compound; system; method; remark; result
Si–N bond cleavage in Si(NHSiH₃)(OSiH₃)(OH)-NHSiH₃ (silicon oxynitride cluster model) via acid hydrolysis with H₃O⁺ in water; 3 additional explicit H₂O, etchant at 1 mol L⁻¹, alternative pathway (associative) rather than the lowest found; ωB97M-V/C-PCM//B3LYP-D4; "this method missed its lab check; ωB97M-V's Si-N barriers are far below those from measured etch rates"; free energy of activation ΔG_act (25 °C, max. rise from reactants or any prior minimum) 52.3 kJ mol⁻¹
the aqueous cleavage of the Si-O bond of Si(OSiH3)(OH)F-OSiH3 (a cluster model of SiO2) by OH⁻; 3 further explicit waters, etchant at 1 mol/L, associative path; PBE0-D3(BJ)/SMD//B3LYP-D4; this method missed its lab check; "free energy of activation ΔG_act (25 °C, max. rise from reactants or any prior minimum) 63.4 kJ mol⁻¹; log10 of the Eyring rate constant per bond (s⁻¹) at 25 °C and 1 M etchant 1.7"